Computed values

Calculations on Ti cluster with 5 atoms on Pt(111) (lowest flat-lying form) with r2SCAN+rVV10 (remark: the program warned about an electronic state) yield a closest Ti···Ti contact within the cluster of 2.96 Å, a nearest-neighbor distance to a surface Pt atom of 2.33 Å, a Q$_{Bader}$ of the cluster of 5.29 e, a total Hirshfeld spin moment of the cluster of 0.3 Bohr magnetons and a cluster–substrate binding energy excluding the relaxation of the detached cluster (positive = bound) of 22.30 eV.